We ran PBE+D3(BJ) on trigonal SSeW (P-3m1) (+2% biaxial strain in the (0001) plane, other dimensions held) (remark: doubtful: the gap is so narrow that the bands may be inverted) and found that its directional harmonic mean hole mass ⟨1/mh*⟩⁻¹ is 0.810 m0. When cubic F3HgRb (Pm-3m) (+1% biaxial strain in the (001) plane) is calculated with HSE06@PBE, the theoretical direct band gap is 4.861 eV.